DFT results

crystal	symmetry	case	theory	remark	volume [Å³/atom]
BaIrGeO₆	P312, #149	-	DFT-PBEsol	doubtful	14.5
AgKMnTe₂	I-4m2, #119	-	SevenNet-l3i5 (machine-learned potential)	-	31.0
NdOBiS₂	P4/nmm, #129	-	rev-vdW-DF2	-	21.8
Pb₇S₅Se₂	R-3m, #166	-	DFT-PBEsol	-	26.4
Cs3Rb2CuBiSb	R3m	at 6 GPa	DFT-HSE06	-	34.1
CaLaGdCu₆	P-6m2, #187	-	PET-OMat-S (machine-learned potential)	-	19.8
Ni3ZnO7	R-3	-	DFT-HSE06	-	10.1
TiAlMo12	P2/m	at 3 GPa	PET-OMAD-S (machine-learned potential)	-	15.1